Calculated properties

Crystal  Theory  Remark  Result
single copper adatom on copper (111) with platinum on a quarter of the top-layer lattice sites  transition-state theory on RPBE with r2SCAN+rVV10's prefactor  not checked against measurements; the added element's arrangement is assumed  rate per path of hopping in the easiest direction (25 °C) 6e+09 s⁻¹; rate per path of hopping in the easiest direction (100 °C) 2e+10 s⁻¹; rate per path of hopping in the easiest direction (250 °C) 7.9e+10 s⁻¹
single silver atom on the (111) face of iridium  transition-state theory on RPBE with r2SCAN+rVV10's prefactor  the same calculation in r2SCAN+rVV10 missed its lab check on barriers  rate per path of hopping in the easiest direction (25 °C) 4.7e+10 s⁻¹
a single Cu adatom on Rh(111) under 3% of biaxial tension  transition-state theory on PBEsol  not checked against measurements  rate per path of hopping in the easiest direction (25 °C) 1.8e+10 s⁻¹; rate per path of hopping in the easiest direction (100 °C) 4.6e+10 s⁻¹
single tantalum atom on the (0001) face of titanium  transition-state theory on RPBE with PBEsol's prefactor  the same calculation in r2SCAN+rVV10 missed its lab check on barriers; only a scale, as the barrier is under 3 kT  rate per path of hopping in the easiest direction (25 °C) 1.7e+11 s⁻¹; rate per path of hopping in the easiest direction (100 °C) 2.6e+11 s⁻¹; rate per path of hopping in the easiest direction (250 °C) 4.1e+11 s⁻¹; rate per path of hopping in the easiest direction (400 °C) 5.3e+11 s⁻¹
a single Mn adatom on Ru(0001), with a full layer of H in fcc hollows  transition-state theory on RPBE with r2SCAN+rVV10's prefactor  the same calculation in r2SCAN+rVV10 missed its lab check on barriers  rate per path of hopping in the easiest direction (25 °C) 4.5e+08 s⁻¹; rate per path of hopping in the easiest direction (100 °C) 2.7e+09 s⁻¹; rate per path of hopping in the easiest direction (250 °C) 2.1e+10 s⁻¹; rate per path of hopping in the easiest direction (400 °C) 6.7e+10 s⁻¹
a single Au adatom on Au(111)  transition-state theory on RPBE with r2SCAN+rVV10's prefactor  the same calculation in r2SCAN+rVV10 missed its lab check on barriers; only a scale, as the barrier is under 3 kT  rate per path of hopping in the easiest direction (250 °C) 1.1e+11 s⁻¹; rate per path of hopping in the easiest direction (400 °C) 1.9e+11 s⁻¹
single adatom of V on a one-layer-thick MoS₂ sheet  transition-state theory on r2SCAN+rVV10  this method missed its lab check on barriers  rate per path of hopping in the easiest direction (25 °C) 45 s⁻¹; rate per path of hopping in the easiest direction (100 °C) 8200 s⁻¹; rate per path of hopping in the easiest direction (250 °C) 3.1e+06 s⁻¹; rate per path of hopping in the easiest direction (400 °C) 8.4e+07 s⁻¹
single Cu adatom on 3% biaxially tensile-strained Ta(110)  transition-state theory on RPBE with r2SCAN+rVV10's prefactor  not checked against measurements  rate per path of hopping in the easiest direction (25 °C) 9.8e+06 s⁻¹; rate per path of hopping in the easiest direction (100 °C) 1e+08 s⁻¹; rate per path of hopping in the easiest direction (250 °C) 1.4e+09 s⁻¹; rate per path of hopping in the easiest direction (400 °C) 6.1e+09 s⁻¹
a single Ru adatom on Co(0001) with a quarter monolayer of N  transition-state theory on RPBE  not checked against measurements; the added element's arrangement is assumed; the prefactor is assumed, and may be tenfold off  rate per path of hopping in the easiest direction (25 °C) 100 s⁻¹; rate per path of hopping in the easiest direction (100 °C) 19000 s⁻¹; rate per path of hopping in the easiest direction (250 °C) 7.8e+06 s⁻¹; rate per path of hopping in the easiest direction (400 °C) 2.3e+08 s⁻¹
a single Cu adatom on Mo(110) with Si in a quarter of its top layer  transition-state theory on RPBE with r2SCAN+rVV10's prefactor  not checked against measurements; the added element's arrangement is assumed  rate per path of hopping in the easiest direction (25 °C) 1.3e+07 s⁻¹; rate per path of hopping in the easiest direction (100 °C) 1.5e+08 s⁻¹; rate per path of hopping in the easiest direction (250 °C) 2.6e+09 s⁻¹; rate per path of hopping in the easiest direction (400 °C) 1.2e+10 s⁻¹
single Cu adatom on 1 ML pseudomorphic Cu/W(110)  transition-state theory on RPBE with r2SCAN+rVV10's prefactor  not checked against measurements; the added element's arrangement is assumed  rate per path of hopping in the easiest direction (25 °C) 9.2e+07 s⁻¹; rate per path of hopping in the easiest direction (100 °C) 6.9e+08 s⁻¹; rate per path of hopping in the easiest direction (250 °C) 6.9e+09 s⁻¹; rate per path of hopping in the easiest direction (400 °C) 2.5e+10 s⁻¹
single Zn atom adsorbed on clean TiN(100)  transition-state theory on rev-vdW-DF2 with r2SCAN+rVV10's prefactor  the same calculation in r2SCAN+rVV10 missed its lab check on barriers; the program warned about an electronic state; only a scale, as the barrier is under 3 kT  rate per path of hopping in the easiest direction (25 °C) 2.6e+11 s⁻¹; rate per path of hopping in the easiest direction (100 °C) 3.3e+11 s⁻¹; rate per path of hopping in the easiest direction (250 °C) 4.2e+11 s⁻¹; rate per path of hopping in the easiest direction (400 °C) 4.8e+11 s⁻¹